## unsupported 6-cation-layer (010) slab cleaved from ferroelectric o-Hf₀.₅Zr₀.₅O₂ (Pca21), polarization along the c axis, alternating Hf/Zr layers, coverage of 1 H₂O per 27 Å² on each surface
r²SCAN+rVV10 results
remark: not checked against measurements
effective CN in cation plane 1, numbered from the surface inward and averaged over both faces: 6.1
effective CN in cation plane 2, numbered from the surface inward and averaged over both faces: 6.8
effective CN in cation plane 3, numbered from the surface inward and averaged over both faces: 6.8

## unsupported 5-cation-layer (111) slab cleaved from ferroelectric o-ZrO₂ (Pca21), polar direction c, 46 Å² surface cell with 2 H⁺ attached to the negative face and 2 OH⁻ to the positive face
r²SCAN+rVV10 results
remark: not checked against measurements
effective coordination number in cation layer 1, counted from the positively polarized surface: 5.9
effective coordination number in cation layer 2, counted from the positively polarized surface: 6.7
effective coordination number in cation layer 3, counted from the positively polarized surface: 6.8
effective coordination number in cation layer 4, counted from the positively polarized surface: 6.7
effective coordination number in cation layer 5, counted from the positively polarized surface: 5.9

## unsupported 5-cation-layer (111) slab cleaved from ferroelectric o-HfO₂ (Pca21), polar axis ∥ c, adsorbate-free
r²SCAN+rVV10 results
remark: not checked against measurements
effective coordination number in cation layer 1, counted from the positively polarized surface: 5.6
effective coordination number in cation layer 2, counted from the positively polarized surface: 6.7
effective coordination number in cation layer 3, counted from the positively polarized surface: 6.6
effective coordination number in cation layer 4, counted from the positively polarized surface: 6.7
effective coordination number in cation layer 5, counted from the positively polarized surface: 5.7